Simulation summary

ScInS2 (space group R3m) by DFT-r2SCAN (remark: signs depend on the cell's orientation) -> electrons' part of the Pockels coefficient (r33) 2.34 pm/V, electrons' part of the Pockels coefficient (r13) -0.44 pm/V, electrons' part of the Pockels coefficient (r22) -0.95 pm/V, electrons' part of the Pockels coefficient (r51) -0.41 pm/V
BaLaON (space group Pca2_1) by DFT-r2SCAN (remark: signs depend on the cell's orientation) -> electrons' part of the Pockels coefficient (r33) 2.89 pm/V, electrons' part of the Pockels coefficient (r13) -2.07 pm/V, electrons' part of the Pockels coefficient (r23) -1.85 pm/V, electrons' part of the Pockels coefficient (r51) -2.10 pm/V, electrons' part of the Pockels coefficient (r42) -1.76 pm/V
stannite-type CuZn2GaS4 by DFT-r2SCAN (remark: signs depend on the cell's orientation) -> electrons' part of the Pockels coefficient (r63) 0.80 pm/V, electrons' part of the Pockels coefficient (r41) 0.82 pm/V
ZnAlBS4 (space group I-4) by DFT-r2SCAN (remark: signs depend on the cell's orientation) -> electrons' part of the Pockels coefficient (r41) 1.18 pm/V, electrons' part of the Pockels coefficient (r63) 1.19 pm/V, electrons' part of the Pockels coefficient (r51) 0.07 pm/V, electrons' part of the Pockels coefficient (r13) 0.07 pm/V
CaAl2Si6O16 (space group P1) by DFT-r2SCAN (remark: signs depend on the cell's orientation) -> electrons' part of the Pockels coefficient (r22) -0.03 pm/V, electrons' part of the Pockels coefficient (r31) -0.09 pm/V, electrons' part of the Pockels coefficient (r32) 0.04 pm/V, electrons' part of the Pockels coefficient (r13) 0.05 pm/V, electrons' part of the Pockels coefficient (r41) 0.00 pm/V, electrons' part of the Pockels coefficient (r51) 0.05 pm/V
CdZn4O5 (space group I-4m2) by DFT-r2SCAN (remark: signs depend on the cell's orientation) -> electrons' part of the Pockels coefficient (r13) -6.74 pm/V, electrons' part of the Pockels coefficient (r51) -6.66 pm/V
Zr2Se3S (space group Pmn21) by r²SCAN and r²SCAN+rVV10 (remark: signs depend on the cell's orientation) -> electrons' part of the Pockels coefficient (r42) 0.72 pm/V, electrons' part of the Pockels coefficient (r33) -3.47 pm/V, electrons' part of the Pockels coefficient (r51) 0.64 pm/V, electrons' part of the Pockels coefficient (r23) 0.34 pm/V, electrons' part of the Pockels coefficient (r13) 0.30 pm/V
Cs3VO(CO3)(O2)2 (space group Cm) by DFT-r2SCAN (remark: signs depend on the cell's orientation) -> electrons' part of the Pockels coefficient (r51) -1.33 pm/V, electrons' part of the Pockels coefficient (r13) -1.34 pm/V, electrons' part of the Pockels coefficient (r33) -0.16 pm/V, electrons' part of the Pockels coefficient (r31) -0.86 pm/V, electrons' part of the Pockels coefficient (r62) 0.69 pm/V, electrons' part of the Pockels coefficient (r11) -0.70 pm/V
Sr3B6O11F2 (space group P2_1) by DFT-r2SCAN (remark: signs depend on the cell's orientation) -> electrons' part of the Pockels coefficient (r22) -0.61 pm/V, electrons' part of the Pockels coefficient (r61) 0.41 pm/V, electrons' part of the Pockels coefficient (r12) 0.41 pm/V, electrons' part of the Pockels coefficient (r41) 0.29 pm/V, electrons' part of the Pockels coefficient (r63) 0.29 pm/V, electrons' part of the Pockels coefficient (r52) 0.29 pm/V
W2TeSe3 (space group P3m1) by r²SCAN and r²SCAN+rVV10 (remark: signs depend on the cell's orientation) -> electrons' part of the Pockels coefficient (r33) -2.18 pm/V, electrons' part of the Pockels coefficient (r51) -0.19 pm/V, electrons' part of the Pockels coefficient (r22) 0.23 pm/V, electrons' part of the Pockels coefficient (r13) -0.08 pm/V
ZrRuTe (space group F-43m) by DFT-r2SCAN (remark: signs depend on the cell's orientation) -> electrons' part of the Pockels coefficient (r41) 0.78 pm/V
niobium oxytrichloride (space group P-42_1m) by r²SCAN and r²SCAN+rVV10 (remark: signs depend on the cell's orientation) -> electrons' part of the Pockels coefficient (r63) -0.07 pm/V, electrons' part of the Pockels coefficient (r41) -0.07 pm/V
SrCaNF (space group R3m) by DFT-r2SCAN (remark: signs depend on the cell's orientation) -> electrons' part of the Pockels coefficient (r13) 2.88 pm/V, electrons' part of the Pockels coefficient (r51) 3.76 pm/V, electrons' part of the Pockels coefficient (r22) 2.80 pm/V, electrons' part of the Pockels coefficient (r33) -0.16 pm/V
Hf2TiNi4Sb4 (space group I-42m) by DFT-r2SCAN (remark: signs depend on the cell's orientation) -> electrons' part of the Pockels coefficient (r41) 1.33 pm/V, electrons' part of the Pockels coefficient (r63) 1.29 pm/V
Zn3CrN4 (space group Pmn21) by DFT-r2SCAN (remark: signs depend on the cell's orientation) -> electrons' part of the Pockels coefficient (r23) -1.74 pm/V, electrons' part of the Pockels coefficient (r42) -1.60 pm/V, electrons' part of the Pockels coefficient (r13) -0.92 pm/V, electrons' part of the Pockels coefficient (r51) -0.88 pm/V, electrons' part of the Pockels coefficient (r33) 2.17 pm/V
LaYZn2As2O2 (space group P4mm) by DFT-r2SCAN (remark: signs depend on the cell's orientation) -> electrons' part of the Pockels coefficient (r33) -0.30 pm/V, electrons' part of the Pockels coefficient (r13) 0.13 pm/V, electrons' part of the Pockels coefficient (r51) 0.17 pm/V